With r2SCAN, we obtain for monoclinic TcCdAg23Sb7O32 (#5) a volume of 13.8 Å³ per atom.
With HSE06, we obtain for monoclinic ZrThBa2O6 (#14) a net moment of 0.00 μB per atom.
With r2SCAN, we obtain for cubic ZrSc3As4 (#221) a bulk modulus of 102 GPa.
Calculations on rhombohedral Al3LaC3 (#160) with HSE06 yield a computed band gap of 1.05 eV.
Calculations on the (001) surface plane of tetragonal Ni2BaAs2 (#139) (treated as non-magnetic) with r2SCAN yield a work function of 1.18 eV.
Calculations on the (10-1) surface plane of monoclinic HfAgCsTe3 (#11) with r2SCAN+rVV10 yield a surface energy of 0.32 J/m².
Calculations on hexagonal Al2Bi2Sr3O3 (#190) with r2SCANh yield a computed band gap of 2.10 eV.
Calculations on cubic BiIn32P31 (#215) with r2SCAN+rVV10 yield a shear modulus of 33 GPa and a Young's modulus of 86 GPa.